| formula | symmetry | system | theory | remark | result |
|---|---|---|---|---|---|
| Ti5Cu3 | P4/mmm | - | DFT (LDA) | - | electronic DOS in a window of about ±0.4 eV centered on the Fermi energy 0.967 states/eV per atom |
| Ba2SrReO6 | C2/m | neutral oxygen interstitial, calculated in a cell of 30 atoms | r2SCAN+rVV10 | - | electronic DOS in a window of about ±0.4 eV centered on the Fermi energy 0.314 states/eV per atom |
| Co2FeSi | Fm-3m | Bi substituting for Fe, 25% Bi | DFT-PBEsol | - | electronic DOS in a window of about ±0.4 eV centered on the Fermi energy 0.905 states/eV per atom; near-EF spin polarization -51.13 %; total spin moment per cell 17.26 μB; largest on-site spin moment 2.744 μB |
| MgScNi | P4/mmm | neutral vacancy on the nickel sublattice, calculated in a cell of 24 atoms | DFT (LDA) | - | electronic DOS in a window of about ±0.4 eV centered on the Fermi energy 0.700 states/eV per atom |
| NaPoSeS | F222 | - | DFT-PBEsol | - | electronic DOS in a window of about ±0.4 eV centered on the Fermi energy 0.236 states/eV per atom |
| Sc9NbGe6 | P-6 | closely spaced impurity pair | DFT-r2SCAN | doubtful: the average over energy may be far from the value at the Fermi level itself, and can even change the other way | electronic DOS in a window of about ±0.4 eV centered on the Fermi energy 0.609 states/eV per atom |
| Si5C | P-4m2 | - | GFN1-xTB (tight binding) | - | electronic DOS in a window of about ±0.4 eV centered on the Fermi energy 0.055 states/eV per atom |
| Ti2Sn | P6_3/mmc | erbium atom occupying a tin lattice site, with 25% erbium | DFT-HSE06 | doubtful: the cells may be in different spin or electronic states, so their differences needn't come from the stated change | electronic DOS in a window of about ±0.4 eV centered on the Fermi energy 0.451 states/eV per atom |
| Mg3Zn2Sn | P4/mmm | neutral vacancy on the zinc sublattice, calculated in a cell of 54 atoms | optB88-vdW | doubtful | electronic DOS in a window of about ±0.4 eV centered on the Fermi energy 0.345 states/eV per atom |
| B2 CoGa | Pm-3m | Zr substituting for Ga, 1 in 16 | BEEF-vdW | - | electronic DOS in a window of about ±0.4 eV centered on the Fermi energy 0.577 states/eV per atom; near-EF spin polarization 13.61 %; total spin moment per cell 2.847 μB; largest on-site spin moment 0.218 μB |
| Fe2Si3 | P-3m1 | - | r2SCAN+rVV10 | - | electronic DOS in a window of about ±0.4 eV centered on the Fermi energy 0.591 states/eV per atom |
| NbVS5 | P2_1/m | tantalum atom occupying a vanadium lattice site, substituted fraction x = 1/4 | r2SCAN+D3(BJ) | - | electronic DOS in a window of about ±0.4 eV centered on the Fermi energy 0.184 states/eV per atom; near-EF spin polarization 43.31 %; total spin moment per cell 5.869 μB; largest on-site spin moment 1.693 μB |
| VW | Pm-3m | zirconium atom occupying a vanadium lattice site, substituted fraction x = 1/16 | AM05 | - | electronic DOS in a window of about ±0.4 eV centered on the Fermi energy 0.931 states/eV per atom |
| YRh2Zn3 | P6/mmm | neutral vacancy on the yttrium sublattice, calculated in a cell of 36 atoms | r2SCAN+rVV10+SOC | - | electronic DOS in a window of about ±0.4 eV centered on the Fermi energy 0.549 states/eV per atom |
| RuCu2O5 | C2/m | neutral copper on the ruthenium site, calculated in a cell of 32 atoms | vdW-DF-cx | - | electronic DOS in a window of about ±0.4 eV centered on the Fermi energy 0.583 states/eV per atom |
| TiTaWRu | P4mm | - | DFT-PBEsol | - | electronic DOS in a window of about ±0.4 eV centered on the Fermi energy 0.570 states/eV per atom |
| Y2Pt2Bi | P4/mbm | neutral Y-on-Pt antisite, 30-atom cell | DFT-PBEsol | doubtful | electronic DOS in a window of about ±0.4 eV centered on the Fermi energy 0.489 states/eV per atom |
| YPd4Al3 | R-3m | germanium atom occupying an aluminum lattice site (7-fold site), substituted fraction x = 1/12 | DFT-HSE06 | - | electronic DOS in a window of about ±0.4 eV centered on the Fermi energy 0.332 states/eV per atom |
| GeSi6C | Pmm2 | - | DFT-PBEsol | - | electronic DOS in a window of about ±0.4 eV centered on the Fermi energy 0.098 states/eV per atom |
| Sc4CNSe2 | P2/m | - | DFT-r2SCAN | - | electronic DOS in a window of about ±0.4 eV centered on the Fermi energy 0.283 states/eV per atom |
| Ag6InSb | P-6m2 | cadmium atom occupying a silver lattice site (site 1 of 2), substituted fraction x = 1/18 | DFT-HSE06 | - | electronic DOS in a window of about ±0.4 eV centered on the Fermi energy 0.232 states/eV per atom |
| ordered Ta0.5Nb0.5C | P-6m2 | neutral nitrogen at an interstitial site, calculated in a cell of 32 atoms | DFT-PBEsol | - | electronic DOS in a window of about ±0.4 eV centered on the Fermi energy 0.346 states/eV per atom |
| Ta3Nb2VC6 | C2/m | - | DFT-PBEsol | - | electronic DOS in a window of about ±0.4 eV centered on the Fermi energy 0.401 states/eV per atom; shear modulus (VRH average) 220.0 GPa; polycrystalline Young's modulus (Hill) 539.4 GPa; Hill-averaged Poisson ratio 0.226; longitudinal sound speed in the polycrystalline material 7.495 km/s; vt (polycrystal) 4.460 km/s |
| MnFe5PtPd | Amm2 | - | DFT-PBEsol | - | electronic DOS in a window of about ±0.4 eV centered on the Fermi energy 0.952 states/eV per atom; near-EF spin polarization -28.98 %; largest on-site spin moment 3.263 μB |